Simulation summary

| compound | symmetry | method | result | lab value |
|---|---|---|---|---|
| alpha-MnTe | - | r2SCAN+rVV10 shifted to the HSE06 gap | refractive index n (λ → ∞) 3.32; high-frequency dielectric constant 11.0; n(589 nm) 4.16; birefringence in the long-wavelength limit 0.037; birefringence Δn at 589 nm 0.052; optical absorption edge at 1 μm⁻¹ (direct transitions only) 2.17 eV | refractive index 3.26 (at 589 nm), electronic permittivity 11.5 (hexagonal, single crystal, 300 K, unpolarised light, Kramers-Kronig of IR reflectance) |
| Cu2NiSnO4 | P2/m, no. 10 | r2SCAN+U shifted to the HSE06 gap | refractive index n (λ → ∞) 2.20; high-frequency dielectric constant 4.82; n(589 nm) 2.30; birefringence in the long-wavelength limit 0.207; birefringence Δn at 589 nm 0.270; optical absorption edge at 1 μm⁻¹ (direct transitions only) 3.19 eV | - |
| CeB4O6(OH)2Cl | Cc, no. 9 | r2SCAN+U shifted to the HSE06 gap | refractive index n (λ → ∞) 1.62; high-frequency dielectric constant 2.64; n(589 nm) 1.64; birefringence in the long-wavelength limit 0.032; birefringence Δn at 589 nm 0.032; reciprocal dispersive power 84 | - |
| Bi2CdO2Se2 | P42/nmc, no. 137 | r2SCAN shifted to the HSE06 gap | refractive index n (λ → ∞) 2.94; high-frequency dielectric constant 8.62; n(589 nm) 3.38; birefringence in the long-wavelength limit 0.187; birefringence Δn at 589 nm 0.428; optical absorption edge at 1 μm⁻¹ (direct transitions only) 2.13 eV | - |
| Fr4HfS4 | I-42m, no. 121 | r2SCAN+rVV10 shifted to the HSE06 gap | refractive index n (λ → ∞) 1.97; high-frequency dielectric constant 3.86; n(589 nm) 2.04; birefringence in the long-wavelength limit 0.009; birefringence Δn at 589 nm 0.010; reciprocal dispersive power 18 | - |
| Tl4Sm3DyS8 | R-3m, no. 166 | r2SCAN+rVV10 shifted to the HSE06 gap | refractive index n (λ → ∞) 2.59; high-frequency dielectric constant 6.69; n(589 nm) 2.77; birefringence in the long-wavelength limit 0.054; birefringence Δn at 589 nm 0.069; optical absorption edge at 1 μm⁻¹ (direct transitions only) 3.08 eV | - |
| YMgInS4 | Imma, no. 74 | r2SCAN shifted to the HSE06 gap | refractive index n (λ → ∞) 2.35; high-frequency dielectric constant 5.53; n(589 nm) 2.49; birefringence in the long-wavelength limit 0.054; birefringence Δn at 589 nm 0.047; optical absorption edge at 1 μm⁻¹ (direct transitions only) 1.85 eV | - |
| C6H8Li2O4 | P-1 | r2SCAN+rVV10 shifted to the HSE06 gap | refractive index n (λ → ∞) 1.57; high-frequency dielectric constant 2.48; n(589 nm) 1.59; birefringence in the long-wavelength limit 0.069; birefringence Δn at 589 nm 0.073; reciprocal dispersive power 62 | - |
| NaCeIn2I6 | R3, no. 146 | r2SCAN+U shifted to the HSE06 gap | refractive index n (λ → ∞) 1.98; high-frequency dielectric constant 3.93; n(589 nm) 2.06; birefringence in the long-wavelength limit 0.028; birefringence Δn at 589 nm 0.035; reciprocal dispersive power 19 | - |
| RbKCu4P2 | I-4m2 | r2SCAN+rVV10 shifted to the HSE06 gap | refractive index n (λ → ∞) 2.92; high-frequency dielectric constant 8.51; n(589 nm) 3.81; birefringence in the long-wavelength limit 0.250; birefringence Δn at 589 nm 0.255; optical absorption edge at 1 μm⁻¹ (direct transitions only) 1.45 eV | - |
| Rb2PuI6 | P-1, no. 2 | r2SCAN+rVV10 shifted to the HSE06 gap | refractive index n (λ → ∞) 2.14; high-frequency dielectric constant 4.57; n(589 nm) 2.09; birefringence in the long-wavelength limit 0.132; birefringence Δn at 589 nm 0.666; optical absorption edge at 1 μm⁻¹ (direct transitions only) 1.52 eV | - |
| Ba2DyPaS6 | P21/c, no. 14 | r2SCAN+rVV10 shifted to the HSE06 gap | refractive index n (λ → ∞) 2.38; high-frequency dielectric constant 5.64; n(589 nm) 2.53; birefringence in the long-wavelength limit 0.012; birefringence Δn at 589 nm 0.014; reciprocal dispersive power 11 | - |
| Cs2GdYTe4 | P-3m1, no. 164 | r2SCAN+rVV10 shifted to the HSE06 gap | refractive index n (λ → ∞) 2.47; high-frequency dielectric constant 6.12; n(589 nm) 2.79; birefringence in the long-wavelength limit 0.105; birefringence Δn at 589 nm 0.232; optical absorption edge at 1 μm⁻¹ (direct transitions only) 2.52 eV | - |
| Bi2MgF12 | P-1 | r2SCAN+rVV10 shifted to the HSE06 gap | refractive index n (λ → ∞) 1.60; high-frequency dielectric constant 2.55; n(589 nm) 1.62; birefringence in the long-wavelength limit 0.027; birefringence Δn at 589 nm 0.029; reciprocal dispersive power 33 | - |
| CClF3 | Cmc21 | r2SCAN+rVV10 shifted to the HSE06 gap | refractive index n (λ → ∞) 1.47; high-frequency dielectric constant 2.16; n(589 nm) 1.48; birefringence in the long-wavelength limit 0.107; birefringence Δn at 589 nm 0.112; reciprocal dispersive power 82 | - |
| La4Zr3O12 | P-1, no. 2 | r2SCAN shifted to the HSE06 gap | refractive index n (λ → ∞) 2.03; high-frequency dielectric constant 4.12; n(589 nm) 2.07; birefringence in the long-wavelength limit 0.038; birefringence Δn at 589 nm 0.041; reciprocal dispersive power 39 | - |
| MgPu2Br6 | C2/m, no. 12 | r2SCAN+rVV10 shifted to the HSE06 gap | refractive index n (λ → ∞) 2.45; high-frequency dielectric constant 5.98; n(589 nm) 1.55; birefringence in the long-wavelength limit 1.011; birefringence Δn at 589 nm 0.850; optical absorption edge at 1 μm⁻¹ (direct transitions only) 1.25 eV | - |
| Cs5TcO4F2 | Amm2, no. 38 | r2SCAN+rVV10 shifted to the HSE06 gap | refractive index n (λ → ∞) 1.72; high-frequency dielectric constant 2.95; n(589 nm) 1.76; birefringence in the long-wavelength limit 0.010; birefringence Δn at 589 nm 0.010; optical absorption edge at 1 μm⁻¹ (direct transitions only) 2.87 eV | - |
| LiGaCl3 | Pnma, no. 62 | r2SCAN shifted to the HSE06 gap | refractive index n (λ → ∞) 1.80; high-frequency dielectric constant 3.25; n(589 nm) 1.84; birefringence in the long-wavelength limit 0.014; birefringence Δn at 589 nm 0.012; reciprocal dispersive power 31 | - |
| Li4PN3 | Cc, no. 9 | r2SCAN shifted to the HSE06 gap | refractive index n (λ → ∞) 1.94; high-frequency dielectric constant 3.78; n(589 nm) 1.99; birefringence in the long-wavelength limit 0.148; birefringence Δn at 589 nm 0.161; reciprocal dispersive power 26 | - |
| LiLa2AgO2Se2 | P-4m2, no. 115 | r2SCAN shifted to the HSE06 gap | refractive index n (λ → ∞) 2.41; high-frequency dielectric constant 5.81; n(589 nm) 2.55; birefringence in the long-wavelength limit 0.038; birefringence Δn at 589 nm 0.053; reciprocal dispersive power 13 | - |
| Cs2Al2O3F2 | C2/m, no. 12 | r2SCAN shifted to the HSE06 gap | refractive index n (λ → ∞) 1.56; high-frequency dielectric constant 2.44; n(589 nm) 1.57; birefringence in the long-wavelength limit 0.011; birefringence Δn at 589 nm 0.011; reciprocal dispersive power 65 | - |
| LiNpO2(AsO4) | P-1, no. 2 | r2SCAN shifted to the HSE06 gap | refractive index n (λ → ∞) 1.77; high-frequency dielectric constant 3.12; n(589 nm) 1.79; birefringence in the long-wavelength limit 0.045; birefringence Δn at 589 nm 0.042; reciprocal dispersive power 41 | - |
| BaSbS2F | P4/nmm | r2SCAN shifted to the HSE06 gap | refractive index n (λ → ∞) 3.95; high-frequency dielectric constant 15.6; birefringence in the long-wavelength limit 2.055; birefringence Δn at 589 nm 0.721; optical absorption edge at 1 μm⁻¹ (direct transitions only) 0.70 eV; calculated onset–gap separation (E_onset − E_gap) 0.00 eV | - |
| Rb3HgNi2F9 | P-3m1 | r2SCAN+U shifted to the HSE06 gap | refractive index n (λ → ∞) 1.58; high-frequency dielectric constant 2.50; n(589 nm) 1.60; birefringence in the long-wavelength limit 0.004; birefringence Δn at 589 nm 0.004; reciprocal dispersive power 48 | - |
| ErAuO3 | P21/m, no. 11 | r2SCAN shifted to the HSE06 gap | refractive index n (λ → ∞) 2.33; high-frequency dielectric constant 5.43; n(589 nm) 2.43; birefringence in the long-wavelength limit 0.346; birefringence Δn at 589 nm 0.391; optical absorption edge at 1 μm⁻¹ (direct transitions only) 3.03 eV | - |
| apatite-type Eu5(PO4)3Cl | - | r2SCAN shifted to the HSE06 gap | refractive index n (λ → ∞) 1.81; high-frequency dielectric constant 3.27; n(589 nm) 1.86; birefringence in the long-wavelength limit 0.011; birefringence Δn at 589 nm 0.013; reciprocal dispersive power 20 | - |
| TlLa2NpO8 | P2/m, no. 10 | r2SCAN shifted to the HSE06 gap | refractive index n (λ → ∞) 2.27; high-frequency dielectric constant 5.15; n(589 nm) 2.40; birefringence in the long-wavelength limit 0.230; birefringence Δn at 589 nm 0.225; reciprocal dispersive power 11 | - |
| C20H19Br | Pc, no. 7 | r2SCAN+rVV10 shifted to the HSE06 gap | refractive index n (λ → ∞) 1.85; high-frequency dielectric constant 3.41; n(589 nm) 1.91; birefringence in the long-wavelength limit 0.256; birefringence Δn at 589 nm 0.317; reciprocal dispersive power 16 | - |
| Fr4CaMg3F12 | R-3m, no. 166 | r2SCAN shifted to the HSE06 gap + spin-orbit coupling | refractive index n (λ → ∞) 1.54; high-frequency dielectric constant 2.38; n(589 nm) 1.55; birefringence in the long-wavelength limit 0.002; birefringence Δn at 589 nm 0.002; reciprocal dispersive power 84 | - |
| SrCa3Cu2O6 | Cm, no. 8 | r2SCAN shifted to the HSE06 gap | refractive index n (λ → ∞) 2.11; high-frequency dielectric constant 4.46; n(589 nm) 2.24; birefringence in the long-wavelength limit 0.601; birefringence Δn at 589 nm 0.833; optical absorption edge at 1 μm⁻¹ (direct transitions only) 3.47 eV | - |
| Sc2NpPuO8 | Cmmm, no. 65 | r2SCAN shifted to the HSE06 gap | refractive index n (λ → ∞) 2.21; high-frequency dielectric constant 4.88; n(589 nm) 2.32; birefringence in the long-wavelength limit 0.316; birefringence Δn at 589 nm 0.434; optical absorption edge at 1 μm⁻¹ (direct transitions only) 2.93 eV | - |